Task: estimate the r2SCAN molecular dynamics result for the recoil ejection of SiBr from the surface of H/Si(111) (initially one H atop each surface Si) with 2.6 × 10¹⁴ cm⁻² of the H replaced by Br (kick along the outward normal to the group SiBr as a whole, which has 3 Si-Si bonds to the surface and whose Si lies 2.25 Å below the highest atom, 1.15 nm² cell at 0 K, one trajectory after a recoil of 18.73 eV).
Answer: maximum atomic displacement in the slab as the SiBr clears the surface 0.48 Å

Q: What does r2SCAN molecular dynamics give for the recoil ejection of HfF5 from the surface of rearranged form of amorphous HfO2 with F, then modified (added HF: 6.7 per nm²) (kick along the outward normal to the group HfF5 as a whole with ligands that it shared with its neighbours, which has 2 Hf-F and 3 F-Hf bonds to the surface and whose Hf lies 1.62 Å below the highest atom, 1.19 nm² cell at 0 K, one trajectory after a recoil of 12.83 eV) (remark: may be off, as the trajectory didn't conserve energy well; a learned potential made the glass)?
A: The maximum atomic displacement in the slab as the HfF5 clears the surface is 3.50 Å.

Task: estimate the r2SCAN molecular dynamics result for the recoil ejection of SiF2(OH) from the surface of rearranged form of amorphous SiO2 with OH, then modified (added HF: 4.1 per nm²) (kick along the outward normal to the group SiF2(OH) as a whole, which has 1 Si-O bond to the surface and whose Si lies 2.76 Å below the highest atom, 1.45 nm² cell at 0 K, one trajectory after a recoil of 15.33 eV) (remark: a learned potential made the glass).
Answer: maximum atomic displacement in the slab as the SiF2(OH) clears the surface 3.61 Å